Formula; Space group; System; Method; Remark; Result
GaN; -; Ga-site Co, charge 0, spin 2, about Cs symmetry, nucleus: Ga with 4 N at 1.94 to 1.95 Å, 3.18 Å from the atom with the most spin, mean of 2 alike, the lower in isotropic coupling's size of 2 such; DFT-HSE06; -; "quadrupole coupling eQVzz/h of ⁶⁹Ga 1.62 MHz; field-gradient asymmetry η 0.82; net spin on the atom (in its Voronoi cell) 0.006 electrons; net p spin on the atom (in its PAW sphere) 0.002 electrons; net d spin on the atom (in its PAW sphere) 0.004 electrons"
β-Ga2O3; C2/m; Fe on Ga's site, charge 0, spin 5/2, on the Ga site with 6 O at a mean 2.00 Å, about Cs symmetry, nucleus: Ga with 4 O at 1.83 to 1.86 Å, 3.34 Å from the atom with the most spin, mean of 2 alike; PBEsol on HSE06 geometries; -; "quadrupole coupling eQVzz/h of ⁶⁹Ga 15.8 MHz; net spin on the atom (in its Voronoi cell) 0.008 electrons"
InGaZnO₄; P2/m, no. 10; Zn-on-Ga antisite, Ga and Zn ordered in rows, charge +1, spin 1, about Cs symmetry, nucleus: Ga with 5 O at 1.85 to 2.15 Å, 1.93 Å from the atom with the most spin, mean of 2 alike; DFT-HSE06; the sign means little, as η is near 1; "quadrupole coupling eQVzz/h of ⁶⁹Ga 18.3 MHz; field-gradient asymmetry η 0.97"